Calculated properties

Cu2 In1 Tm2 in P4/mbm, no. 127 was studied in r²SCAN, where its average on-site IFC (Tm) equals 94 N/m, its average on-site IFC (Cu) equals 74 N/m and its average on-site IFC (In) equals 70 N/m. RbGdS2 in R-3m was studied in r2SCAN+rVV10, where its average on-site IFC (Rb) equals 39 N/m, its average on-site IFC (Gd) equals 133 N/m and its average on-site IFC (S) equals 91 N/m.